Computed values

crystal	symmetry	case	functional	result
In2SeS	P3m1	-	GLLB-SC	hole effective mass mh* harmonically averaged over directions 0.272 mₑ
TiVSi4	C2	Zr incorporated on the Ti sublattice, 1 out of 6	PBEsol	ΔE_sub 0.15 eV
HgCd2S2Se	P3m1	-	HSE06+D3(BJ)	theoretical max. energy gap near EF 1.176 eV; theoretical HOMO-LUMO energy gap ΔEHL 1.176 eV
MgZn5O6	P3m1	Cl incorporated on the O sublattice (site 2 of 6), 1 out of 18	SCAN	theoretical max. energy gap near EF 1.177 eV; theoretical HOMO-LUMO energy gap ΔEHL 0.000 eV